Computed values

bare Mo(110), surface Mo atom (bonded to 10 Mo, and to Cl of the adsorbate; level with the adsorbate-free surface's top heavy atom; one of 8 alike) beside reacted MoCl5 (split into ClMo (on Mo) and 4 × Cl (on Mo)), coverage 0.89 per nm² by r2SCAN+rVV10 (remark: other products may be lower) → smallest bond length d(Mo–Mo) 2.62 angstrom, upper end of the Mo–Mo bond-length range 3.17 angstrom, substrate–adsorbate bond distance d(Mo–Cl) 2.47 angstrom